ωB97M-V/SMD//B3LYP-D4 run on first transition state in the aqueous cleavage of the Si-N bond of Si(OSiH3)2(NH2)-NHSiH3 (a cluster model of silicon oxynitride) by H2F3⁻, 3 further explicit waters, etchant at 1 mol/L, associative path; at this point: Si-F forms finished: Wiberg bond order (WBO) of the silicon–nitrogen bond to the leaving group = 0.84, central Si atomic charge (IAO) = 1.86 e, leaving N atom charge (IAO) = -1.18 e, Wiberg bond index of the forming Si–F bond = 0.12
HSE06 on r2SCAN geometries run on amorphous indium gallium oxide with an atomic In:Ga ratio of 2:1, In atom (with a share of the trapped electrons; neighbours O at 2.05, 2.09, 2.15 and 2.23 Å; nearest metal In at 2.91 Å; 2.16 Å from the defect) at an O vacancy with one H 2.6 Å away (charge -1; as H on metal; the missing O was bonded to 3 In and 1 Ga; the metals nearest to the vacant site are In at 1.7 Å, Ga at 2.2 Å, In at 2.2 Å, Ga at 2.5 Å and Ga at 3.5 Å) (remark: such values missed their lab check, which had only other elements; a learned potential made the glass; metals trap two of the electrons, and in HSE06 such forms are almost never as stable as charge +1; the sign means little, as η is near 1) finished: ¹¹⁵In NMR quadrupolar coupling parameter C_Q = 147 MHz, asymmetry parameter η of the electric field gradient tensor = 0.87
rev-vdW-DF2 run on a-InGaZnO₄ surface at a coverage of 6.9 OH/nm², band of the Zr-Cl stretch of Cl bonded to Zr (one mode per cell) at the reacting site before the step O-ZrCl3* + H2O → O-ZrCl2(OH)* + HCl (earlier: ZrCl4 binds at O-H and loses Cl as HCl), supercell cross-section 1.2 nm² (remark: one small patch, and a learned potential made the glass; other bonds also changed, which the equation doesn't show) finished: average bond length for the stretching mode = 2.352 Å
rev-vdW-DF2 run on clean Si(111)-2×2 with adatoms, band of the Si-C stretch of CH3 bonded to Si (mixed with the wag of SiH2 bonded to C and Si; one mode per cell) at the reacting site after the step SiH3CH3(g) → SiH2CH3* + H* (at an adatom and the nearest rest atom (bare Si and bare Si)), 1.5 nm² cell (remark: not checked against measurements; the product may have lower forms) finished: IR intensity per cell from the dynamic dipole normal to the surface = 11 km/mol
r2SCAN on HSE06 geometries run on 4H-SiC [P63mc], B on C's site next to interstitial F, 4H polytype, charge -1, spin 1/2, on the quasi-cubic site of C, about Cs symmetry, nucleus: Si with 3 C at 1.87 to 1.90 Å and 1 B at 1.91 Å, 1.91 Å from the atom with the most spin (remark: this charge is never the stable one) finished: integrated spin magnetization in the atom's Voronoi volume = 0.041 electrons
binary-encounter-Bethe (BEB) theory on G0W0 levels//ωB97X-D3(BJ) run on gaseous SiHMe(OEt), name: ethoxohydrido(methyl)silicon (remark: not checked against measurements) finished: electron-impact ionisation rate coefficient for Maxwellian electrons at kT = 2 eV = 4.7e-16 m³/s, electron-impact ionisation rate coefficient for Maxwellian electrons at kT = 3 eV = 3.3e-15 m³/s, electron-impact ionisation rate coefficient for Maxwellian electrons at kT = 5 eV = 2e-14 m³/s, electron-impact ionisation rate coefficient for Maxwellian electrons at kT = 10 eV = 1e-13 m³/s
r2SCAN on r2SCAN+rVV10 geometries run on Ge(100)-(2×1) with one OH and one H coadsorbed on each dimer in a non-alternating arrangement along the row, O atom (bonded to Mo; accepting an H bond from O; one of 2 alike) of intact adsorbed MoO2Cl2, adsorbed at an areal density of 0.78/nm² (remark: less sure, as electrons probably drifted into a level that the hole pulls down) finished: Q_Bader of O (final state, incl. core-hole charge) = -0.55 e, adsorbate Bader electron gain in the core-hole state (overstates charge transfer) = 0.36
r2SCAN ΔSCF on r2SCAN+rVV10 geometries run on pristine AlN(10-10), O atom (bonded to C; one of 2 alike) of intact adsorbed W(CO)6, adsorbed at an areal density of 1.08/nm² (remark: its lab check passed, but had no case like this; at best metastable, as a reacted form is lower; a bond of the surface opens) finished: O 1s binding energy (referenced to the vacuum level of the adsorbate-free surface, calibrated to one measured line) = 537.02 eV
rev-vdW-DF2 run on CH₃OH(ads) on Mo(321) precovered with cyclopentadienyl (Cp) groups at 2.4 per nm², cell cross-section 1.67 nm^2 (remark: this method missed its lab check on clean surfaces; the layer has a lower arrangement that the search missed; the clean surface's cell may differ in width) finished: coverage-induced change in adsorption energy from the clean surface (positive if weaker) = 0.40 eV
r2SCAN+rVV10 run on hydroxylated monoclinic ZrO₂(001) with 7.5×10¹⁴ cm⁻² bridging OH groups, reaction O-Hf(C5H5)(NMe2)2* + H2O → O-Hf(C5H5)(NMe2)(OH)* + HNMe2 (co-reactant's ligand exchange; following O-H* + HfCp(NMe2)3 → O-Hf(C5H5)(NMe2)2* + HNMe2; the grafted Hf is bonded to two O and one OH of the surface), periodic surface cell, 1.07 nm² (remark: the saddle may be that of another motion) finished: change in activation energy on including ZPE, with the adsorbed state as the initial state = -0.04 eV, ZPE correction to the transition state energy, referenced to the separated reactants = 0.07 eV
rev-vdW-DF2 run on the reaction CH3CHCH3* → CH3CHCH2* + H* on Si/Ti-terminated Ti5Si3(0001) (remark: the program warned about an electronic state; the barrier may be too low, as DFT didn't follow the whole path) finished: C–H distance in the transition state, breaking bond = 1.73 Å, modulus of the imaginary harmonic frequency of the transition structure on a rigid slab = 376 cm^-1, net atomic Bader charges summed over the adsorbate in the transition state = -1.20 e, zero-point energy correction to the forward activation energy = -0.16 eV
PBEsol on HSE06 geometries run on cubic Y2O3 [Ia-3], Ca on Y's site next to N on O's site, charge +1, spin 1/2, on the Y site with 6 O at a mean 2.28 Å, about C1 symmetry, nucleus: Y with 6 O at 2.18 to 2.52 Å, 3.36 Å from the atom with the most spin (remark: the isotropic part lacks core polarization) finished: ⁸⁹Y Fermi contact coupling a_iso = -7.03 MHz, axial component b of the ⁸⁹Y hyperfine tensor (where A∥ = a + 2b) = -1.18 MHz
DFT (r2SCAN) run on amorphous gallium zinc oxide with an atomic Ga:Zn ratio of 1:2, O atom (bonded to 1 Ga and 2 Zn; 2.79 Å from the defect) at an O vacancy (charge +2; the missing O was bonded to 1 Ga and 3 Zn; nearest metals Zn at 2.1 Å, Ga at 2.3 Å, Zn at 2.5 Å, Zn at 2.7 Å and Zn at 2.9 Å) (remark: such values missed their lab check; a learned potential made the glass; includes a lasting rearrangement of the glass) finished: ¹⁷O QCC (C_Q) = 5.02 MHz, asymmetry parameter η of the electric field gradient tensor = 0.74
PBEsol on HSE06 geometries run on monoclinic hafnium oxide, C_O-Y_Hf associate, charge 0, spin 1/2, on the O site with 3 Hf at a mean 2.08 Å, about C1 symmetry, nucleus: Hf with 7 O at 2.04 to 2.24 Å, 3.15 Å from the atom with the most spin finished: integrated spin magnetization in the atom's Voronoi volume = 0.012 electrons
r2SCAN ΔSCF on HSE06 geometries run on amorphous InGaZnO₄ capped with amorphous Al₂O₃, Ga atom (bonded to 5 O at 1.91 to 2.01 Å; 3.7 Å from the defect's centre; 0.6 Å into the amorphous InGaZnO4 from the interface) at a Ga vacancy with added 2 H (charge -1; 2.3 Å into the amorphous InGaZnO4 from the interface) in a stack (remark: atoms' shifts narrowly missed their lab check; one small model of the interface; includes a wider rearrangement of the stack; an unsure alignment; the passivant doesn't stay bonded at the defect) finished: EB − ⟨EB⟩ for Ga 2p (average taken inside the amorphous InGaZnO₄ without the defect) = -0.38 eV
rev-vdW-DF2 run on bare Rh(111), ordered monolayer of the carboxylic acid C3H6O2 (R-COOH → RCOO* + ½ H2, R = ethyl), 4.6 molecules per nm², 2 per cell (remark: this kind of calculation missed its lab check) finished: z_max(molecules) − z_max(uncoated surface), excluding H atoms = 4.3 Å
HISS + transition-state theory with r2SCAN prefactors run on O vacancy in amorphous In–Ga–Zn–O with a cation ratio In:Ga:Zn of 2:1:2, mean of the samples (remark: a learned potential made the glass; not checked against measurements) finished: log10 of the defect diffusion coefficient in cm²/s for charge state +2 at 100 °C = -23.3
PBEsol ΔSCF on r2SCAN+rVV10 geometries run on adsorbate-free Cu (100) facet, C atom (bonded to H, 2 C and Ru, and to Cu of the surface) of intact adsorbed Ru(EtCp)2, adsorbed at an areal density of 0.99/nm² (remark: its lab check passed, but had no case like this; partly dissociated, with a bond stretched by over 18%) finished: binding energy of the C 1s photoemission line (zero at the Fermi level, calibrated using one measured line) = 284.50 eV
hybrid DFT (HSE06) run on Si vacancy near the SiO₂/Si₀.₇₅Ge₀.₂₅(001) interface (Si₀.₇₅Ge₀.₂₅ strained to Si), at a depth of 5.0 Å in the Si₀.₇₅Ge₀.₂₅ from interface 1, with 1 Ge + 3 Si as nearest neighbors (remark: one site in one model; a nearby site is lower; a lower state of another sort isn't counted; not converged with the cell's size; this method missed its lab check; includes rebonding) finished: defect level above the Si₀.₇₅Ge₀.₂₅ VBM for a change of charge from +1 to 0 with atoms frozen in the initial-state geometry = 0.14 eV, relaxation energy after the vertical transition from charge +1 to 0 = 0.09 eV, defect level above the Si₀.₇₅Ge₀.₂₅ VBM for a change of charge from 0 to +1 with atoms frozen in the initial-state geometry = -0.26 eV, relaxation energy after the vertical transition from charge 0 to +1 = 0.32 eV, mass-weighted displacement ΔQ between charge states +1 and 0 = 5.5 amu^½ Å
DD-RSH-CAM run on rock-salt PbSe [Fm-3m], interstitial Pd (remark: a lower state may be missing; a further charge may be stable; this method missed its lab check) finished: sole stable charge state = 0.00 e
r2SCAN+rVV10 run on SiO₂(101)-supported Ir_4 (α-cristobalite phase, 2.4 –OSiMe3 and 2.4 –OH per nm² of surface) (remark: this method missed its lab check; reactions weren't searched for, so a lower one may exist) finished: ΔE (surface-bond-breaking vs lowest-energy intact configuration) = -2.78 eV
HSE06-D3(BJ)//r2SCAN+rVV10 run on LiF(100) surface, ligand transfer F* + Htfac → tfac* + HF (tfac = trifluoroacetylacetonate), which hands tfac to a top Li atom (originally bonded to 5 F), 1.18 nm^2 surface supercell (remark: not checked against measurements; includes a rearrangement after desorption; the ligand ends on another atom) finished: E_des of the gaseous product = -0.28 eV
PBEsol on HSE06 geometries run on magnesium oxide (MgO), Ga_Mg-Hᵢ associate, charge +1, spin 1/2, about C4v symmetry, nucleus: Mg with 6 O at 2.08 to 2.12 Å, 4.46 Å from the atom with the most spin, mean of 4 alike (remark: this charge is never the stable one) finished: ²⁵Mg nuclear quadrupole coupling constant = -1.09 MHz, integrated spin magnetization in the atom's Voronoi volume = 0.008 electrons
DFT (r2SCAN) run on F-43m GaSb host with silicon incorporated at 1.56% of the gallium lattice positions (2.7×10²⁰ cm⁻³), non-SOC calculation, ordered array of charge-neutral dopants, undoped r2SCAN+rVV10 cell parameters (remark: not checked against measurements) finished: conduction valley offset ΔEL from the band edge (undoped host) = 0.194 eV, change in L-valley energy upon doping, measured from the conduction band edge = 0.045 eV, undoped-host conduction valley offset from the CBM at 0.81 along Γ→X = 0.558 eV, (EΔ − Ec)_doped − (EΔ − Ec)_undoped for the conduction valley at k = 0.81 ΓX = 0.031 eV
LAK on r2SCAN geometries run on amorphous indium zinc oxide with an atomic In:Zn ratio of 1:2, O atom (bonded to 2 In and 2 Zn; 3.71 Å from the defect) at interstitial H (charge -1; as a hydroxyl; nearest metals Zn at 2.4 Å, Zn at 2.5 Å, In at 2.9 Å, Zn at 3.0 Å and In at 3.1 Å) (remark: such values missed their lab check; a learned potential made the glass; it may ionize in a larger cell; metals trap two of the electrons, and in HSE06 such forms are almost never as stable as charge +1; includes a lasting rearrangement of the glass; the sign means little, as η is near 1) finished: ¹⁷O QCC (C_Q) = 1.88 MHz
ωB97M-V/SMD//B3LYP-D4 run on aqueous cleavage of the Ge-O bond of Ge(GeH3)(OH)2-OGeH3 (a cluster model of germanium's native oxide) by H2O2 (keeping its O-O bond), associative pathway, 3 additional explicit waters, etchant concentration 1 mol/L (remark: this method missed its lab check; in ωB97M-V/SMD it lies below a neighboring minimum, so is no barrier from that side) finished: free energy of activation from the separated reactants to the first transition state at 25 °C (Ge–O bond formation with 2 hydrogen transfers) = 78.4 kJ mol⁻¹, Gibbs free energy of the second transition state (H transfer) relative to the separated reactants at 25 °C = 73.5 kJ mol⁻¹, G_rel of the 3rd TS (Ge-O bond-breaking step, T = 25 °C, zero at isolated reactants) = 43.1 kJ mol⁻¹
r2SCAN+rVV10 run on Sc- and P-codoped o-HfO₂ (Pca2₁), Sc at 3.12% and P at 3.12% of the cation sublattice, unstressed, one Hf₃₀ScPO₆₄ SQS, uniform polarization inversion, polar → tetragonal → reversed polar (remark: the tetragonal structure is distorted) finished: mean anion displacement between the two polarization states, relative to the cations = 0.519 Å, path-averaged effective charge of an anion = -1.94 e
r2SCAN with a full core hole run on amorphous indium zinc oxide with an atomic In:Zn ratio of 2:1, hydroxyl's O at interstitial H (charge +1) (remark: such values missed their lab check; a learned potential made the glass; some sites aren't minima in HSE06; some sites include a lasting rearrangement of the glass) finished: edge-onset shift of the O K-edge X-ray absorption, same atom with versus without the defect, mean over 10 sites bonded to 3 In = 1.97 eV, O K-edge XAS onset shift vs. the same atom without the defect (mean of the 3 sites with 1 In and 1 Zn nearest neighbors) = 1.59 eV, O K-edge XAS onset shift vs. the same atom without the defect (mean of the 4 sites with 1 In and 2 Zn nearest neighbors) = 1.76 eV, 32-site average of the O K-edge NEXAFS centroid shift with respect to the same atom in the defect-free cell = 1.02 eV, ΔE_centroid (O K-edge XAS, same atom with defect minus without, min over 32 sites) = 0.69 eV, shift in the center of gravity of the O K-edge absorption spectrum relative to the same atom in the defect-free structure, highest value among 32 sites = 1.60 eV
RPBE at r2SCAN's lattice run on zinc-blende GaAs [F-43m], B on Ga's site next to Zn on Ga's site, charge -1, Cs symmetry, local vibrational mode: the highest of 3 finished: vibrational wavenumber in the harmonic approximation using a cell with 64 sites and a single k point = 540 cm^-1
DD-PBE0 on HSE06 geometries run on HfZrO4 [Pc], Ga on Hf's site next to a vacancy of O, polar orthorhombic phase, Hf and Zr in alternate (001) planes, charge 0, spin 1/2, on the O site with 2 Hf and 1 Zr at a mean 2.11 Å, about C1 symmetry (remark: this charge is never the stable one) finished: net unpaired spin on all gallium atoms combined = 0.42 electrons, net unpaired spin on all hafnium atoms combined = 0.07 electrons, net unpaired spin on all oxygen atoms combined = 0.41 electrons, net unpaired spin on all zirconium atoms combined = 0.10 electrons
rev-vdW-DF2//r2SCAN+rVV10 run on AlF₃/α-AlF₃(01-12) with one AlF₃ unit added, reaction Al(OiPr)2* + F* → AlF(OiPr)2(g) at the added Al atom (originally bonded to 5 F), 1.92 nm^2 surface supercell (remark: not checked against measurements) finished: energy to desorb the etch product = 3.99 eV
DFT (r2SCAN) run on amorphous In-Ga-Zn-O (In:Ga:Zn = 1:3:6), Zn atom (bonded to 4 O; 3.82 Å from the defect) at interstitial H (charge -1; as a hydroxyl; nearest metals Ga at 2.3 Å, Zn at 2.3 Å, Zn at 2.6 Å, Zn at 2.7 Å and Zn at 2.8 Å) (remark: not checked against measurements; a learned potential made the glass; metals trap two of the electrons, and in HSE06 such forms are almost never as stable as charge +1; without the cell's charged background, about 0.2 eV higher per unit of positive charge; with the core hole its sign may differ) finished: initial-state zinc 1s core-electron binding energy minus its mean value in the film without defects = 0.43 eV, initial-state Zn 1s core-level binding energy shift relative to the same atom in the defect-free structure = 0.05 eV